Computed values

According to a mean-field microkinetic model on rev-vdW-DF2 (worse than guessing on published processes), thermal ALD of Mo on Mo(110) from Mo(CH2CHCHCH2)3, then O3 (doses: 10 Pa for 2 s then 100 Pa for 10 s, with 5 s purges) (remark: this model missed its lab check; depends on steps whose barriers are unknown; the precursor already loosens a ligand as it lands; the model has no sink for the precursor's carbon, so any that stays limits growth; saturation is unsure, as dense layers rebuild the surface; no growth of Mo, with solid MoO2 favoured; that may be false, as this functional puts deposition too far uphill; not yet steady) has a net growth per cycle of molybdenum at a deposition temperature of 100 °C of 0.00 atoms/nm².